Simulation summary

| formula | space group | system | theory | remark | result |
|---|---|---|---|---|---|
| RbBeCl3 | Cmc21 | - | DFT (LDA) | - | computed minimum vertical band gap 4.808 eV |
| titanium orthosilicate | P6_3mc | - | rigid-ion Morse (force field) | without LO-TO splitting | highest optical phonon frequency at Γ 1057 cm⁻¹ |
| (110) RuNi4Al5 surface | P4/mmm | 4.1 Å film | DFT (PBEsol) | - | computed VBM–CBM gap 0.0 eV |
| CaTeO4 | I41/a | neutral O vacancy, 24-atom cell, from the pure elements | LAK | doubtful: it includes the strain energy of another functional's geometry | E_form 1.5 eV |
| Ti2In3Al3 | Pmmm | - | DFT (r2SCAN) | - | lattice parameter along the a axis 4.175 angstrom; b-axis length 4.209 angstrom; c-axis length 8.270 angstrom; density 5.955 g/cm3; mean nearest-neighbour (NN) spacing 2.898 angstrom; average distance from In to its 12 nearest neighbors 2.965 angstrom |
| Ag2NiGaF8 | Cmmm | (010) surface, 3.7 Å film | DFT (PBEsol) | doubtful | spin polarization near E_F -21.75 % |
| SrFe2P4 | I4/mmm | V_Sr[0], 28-atom cell | PBEsol+DMFT | - | max. long-lived d moment (PM state) 0.242 Bohr magnetons; largest instantaneous d-electron local moment 1.674 Bohr magnetons |
| Ca2OCl2 | P-3m1 | - | HSE06+D3 | - | average volume per atom 21 Å³ per atom |
| (110) TaNbSn surface | I4mm | 12.4 Å film | TASK | - | mean density of states in a window of roughly ±0.2 eV centred on E_F 0.706 states/eV per atom |
| (10-10) Pd6Ge2As surface | P-62m | 17.8 Å film | rev-vdW-DF2 | doubtful: it includes the strain energy of another functional's geometry | surface formation energy 1.5 J m-2 |
| Pd4Cu | I4/mmm | - | DFT (PBEsol) | - | average volume per atom 14 Å³ per atom |
| (11-20) In4P2AsSb surface | P3m1 | 10.7 Å film | hybrid DFT (HSE06) | - | computed minimum vertical band gap 1.341 eV |